First-principles data

With HSE06 ΔSCF on r2SCAN geometries, we obtain for a Ca–F defect pair (Ca_Ga–F_N) in hexagonal GaN (charge +1, atom: N with 3 Ga at 1.89 to 1.90 Å and 1 Ca at 2.21 Å, 2.2 Å from the defect) (remark: such values missed their lab check) a ΔE_B(N 1s) relative to the perfect crystal of -0.60 eV. Calculations on an O atom (neighbours Ga at 1.85 Å (which has 3 O), Zn at 1.93 Å (5 O), In at 2.07 Å (5 O); 2.33 Å from the defect) at an O vacancy (charge 0; the missing O was bonded to 1 In and 2 Ga; nearest metals Ga at 1.1 Å, Ga at 1.7 Å, In at 2.6 Å, In at 3.0 Å and Zn at 3.3 Å) in amorphous In-Ga-Zn oxide (In:Ga:Zn = 2:1:1) with r2SCAN ΔSCF (remark: not checked against measurements; a learned potential made the glass) yield an O 1s XPS binding energy shift vs. the mean over O atoms in the defect-free film of -0.18 eV. Calculations on the reaction Ge-S + NH3 → Ge-NH2 + H-S of one molecule with one Ge-S bond in amorphous GeS2 (at one 2.23 Å bond picked as typical, with the attacked Ge bonded to 4 S, and the leaving S to 2 Ge at an angle of 109° to the bond) with r2SCAN on r2SCAN+rVV10 geometries (remark: the same calculation in r2SCAN+rVV10 missed its lab check on reaction energies; a learned potential made the glass; other bonds change too) yield an overall reaction energy from the free gas molecule and guest-free glass to the product (negative if downhill) of 0.74 eV. Calculations on an O atom (bonded to 2 Si at 1.65 Å with an angle of 125°; 2.5 Å from the defect's centre; 1.4 Å into the Si0.75Ge0.25 from the interface) at interstitial H (charge 0; spin moment 1 μB; 0.6 Å into the amorphous SiO2 from the interface) in a stack of SiO2 on strained Si0.75Ge0.25(001) lattice-matched in plane to Si with PBEsol ΔSCF on HSE06 geometries (remark: atoms' shifts narrowly missed their lab check; one small model of the interface; the alloy is an ordered stand-in; includes a wider rearrangement of the stack; includes this model's interface dipole) yield an initial-state (IS) core-level shift ΔE_IS of O 1s, with the mean binding energy inside the defect-free amorphous SiO2 taken as zero of 0.19 eV and a core-hole screening part of the oxygen 1s XPS peak shift from the mean position inside the defect-free amorphous SiO2 layer of -1.48 eV. Calculations on the reactant complex of the gas-phase abstraction Si(CH3)3(N(CH3)2) + Br → Si(CH3)3(N(CH2)(CH3)) + HBr (doublet state) with PW6B95-D3(BJ)//ωB97X-D3(BJ) (remark: not checked against measurements) yield a H − H(separated reactants) at 298 K of -75.1 kJ mol⁻¹. Calculations on a Zn atom (with a share of the trapped electrons; neighbours O at 1.88, 2.09 and 2.23 Å; nearest metal Ga at 2.34 Å; 1.87 Å from the defect) at an O vacancy (charge 0; the missing O was bonded to 2 Ga and 1 Zn; nearest metals Ga at 1.4 Å, Zn at 1.9 Å, Ga at 2.0 Å, Ga at 3.3 Å and Ga at 3.4 Å) in amorphous gallium zinc oxide with an atomic Ga:Zn ratio of 1:1 with r2SCAN (remark: such values missed their lab check; a learned potential made the glass) yield a nuclear quadrupole coupling constant C_Q of ⁶⁷Zn of -33.4 MHz and a quadrupole asymmetry parameter η of 0.64. Calculations on an O atom (neighbours Ga at 1.86 Å (which has 4 O), Ga at 1.92 Å (4 O), Ga at 1.95 Å (5 O)) in amorphous In-Ga oxide (In:Ga = 2:1) (defect-free, quenched sample 1, 1 eV broadening, energy scale calibrated to ZnO's measured peak) with r2SCAN with half a core hole (remark: such values missed their lab check; a learned potential made the glass) yield a rising-edge energy at 0.25 Mb in the O K-edge absorption spectrum of 533.15 eV, a centre of gravity of the oxygen K-edge X-ray absorption spectrum over 528–548 eV of 539.06 eV, an O K-edge XANES peak energy (peak 1 of 3) of 535.7 eV, an energy of the 2nd of 3 peaks in the O K-edge XANES of 537.5 eV and an oxygen K-edge NEXAFS peak position (3rd peak out of 3) of 540.1 eV. Calculations on a freestanding [10-10]-oriented nanowire, 0.62 nm in diameter, of trigonal Ta2N [P-3m1, #164] (modeled as a periodic Ta8N4 cell of 12 atoms) with RPBE on rescaled r2SCAN geometries yield a N(E_F) of 0.776 states/(eV atom). Calculations on a Si vacancy (charge +2; 5.8 Å into the 4H-SiC from the interface at the Si face (0001) of 4H-SiC; nearest its centre are C at 0.5 Å, C at 1.6 Å and C at 1.6 Å) in a stack of SiO2 on polar 4H-SiC surfaces with PBEsol on HSE06 geometries (remark: atoms' shifts narrowly missed their lab check; one small model of the interface; atoms move off their sites) yield a defect-induced initial-state C 1s CLS of a single atom at 0.5 Å from the centre of the defect of 3.96 eV, a mean initial-state C 1s core-level shift (CLS) in binding energy due to the defect for 2 atoms at 1.6 Å from its centre (lower in value of 2 inequivalent sets there) of 1.85 eV, an initial-state contribution to the defect-induced C 1s binding-energy shift ΔE_B of an individual atom 1.6 Å from the defect center (algebraically higher of 2 distinct shifts at that distance) of 1.93 eV, a defect-induced initial-state Si 2p CLS of a single atom at 2.8 Å from the centre of the defect of 1.24 eV, a mean initial-state Si 2p core-level shift (CLS) in binding energy due to the defect for 2 atoms at 3.0 Å from its centre (lower in value of 2 inequivalent sets there) of 0.79 eV and a defect-induced initial-state Si 2p binding-energy shift averaged over 2 atoms 3.0 Å from the defect center (higher-valued of 2 site types at that distance) of 0.94 eV. With PBEsol, we obtain for Zn diffusion along the coincidence interface of Cu(111) with β-Si3N4(0001) (9:1 lattice match, 0° rotation, strains of -0.3% and -0.3% in Si3N4) (remark: the same calculation in r2SCAN missed its lab check; an idealized interface) an energy penalty for substitutional occupancy by Zn relative to its most stable state there of 0.00 eV, a ΔE(Zn_Cu–V_Cu) vs. the lowest-energy Zn configuration there of 0.79 eV and a relative energy of the Zn interstitial or interstitialcy, referenced to the most stable Zn state there of 0.55 eV. Calculations on the reaction SiH3Cl* → SiH2Cl* + H* on Si-terminated CoSi2(111) precovered with 9.9 Cl per nm² (1.12 nm² cell) with harmonic transition-state theory on rev-vdW-DF2 (remark: this method missed its lab check on clean surfaces' barriers; the layer has a lower arrangement that the search missed; the surface itself rearranges; the layer rearranges into a higher form than its reference, and a lower one may exist; may include a further rebuilding of the surface; DFT didn't follow the whole path) yield a log10(reaction probability per collision from the gas) at 300 °C, site blocking by the layer ignored of -15.3. With r2SCAN, we obtain for an O atom (bonded to 3 Zn; 3.77 Å from the defect) at interstitial H (charge -1; as H on metal; nearest metals Zn at 1.6 Å, Ga at 1.8 Å, Ga at 2.9 Å, Zn at 3.1 Å and Zn at 3.2 Å) in amorphous gallium zinc oxide with an atomic Ga:Zn ratio of 2:1 (remark: such values missed their lab check; a learned potential made the glass; usually not the lowest form at this charge) an oxygen-17 quadrupolar coupling C_Q of 5.49 MHz and a quadrupole asymmetry parameter η of 0.43. With ωB97X-D3(BJ), we obtain for the transition state of the gas-phase ligand exchange InCl3 + Si(CH3)3(N(CH3)2) → In(N(CH3)2)Cl2 + SiCl(CH3)3 (singlet path) a d(Si–Cl) of the forming bond of 2.28 angstrom and a Mayer bond order of the forming Si-Cl bond of 0.71. Calculations on the reaction Si* + 2 BF3(g) → [2 B in Si's place, with 2 F adsorbed]* + SiF4(g) at a top Si atom (originally bonded to 4 O) on amorphous SiO2 with 1.4 free OH per nm² (1.45 nm² cell) with ωB97M-V//r2SCAN+rVV10 (remark: not checked against measurements; a state may be metastable; one patch of a glass that a learned potential made; the site is in a strained three-membered ring; the surface is metastable, as it has a lower form) yield a reaction energy for the conversion step of -2.44 eV. Calculations on the reaction Ir(EtCp)(chd)* → Ir(cyclo[C(CH2CH2)CHCHCHCH])(chd)* + H* on Ir(100) (chd: 1,3-cyclohexadiene) with rev-vdW-DF2 (remark: this method missed its lab check) yield an E_TS relative to the gas-phase reactant of -1.04 eV. With r2SCAN, we obtain for Ta(O) Σ3 (112)/[1-10] symmetric tilt grain boundary, bcc Ta host with O at the boundary (1 solute atom per 0.80 nm²) (remark: this method missed its lab check) a segregation energy from interstitial solution in bulk tantalum to the energetically most favourable site (negative if bound) of -0.32 eV.